| crystal | space group | functional | HSE06 minimum same-k energy spacing from the lowest conduction band to the next near the conduction band minimum (up to 5 eV) [eV] | limited density-of-states mass md for electrons with the HSE06 hybrid functional [m_0] |
|---|---|---|---|---|
| InGaS2 | P63mc | hybrid DFT (HSE06) | 0.51 | 0.21 |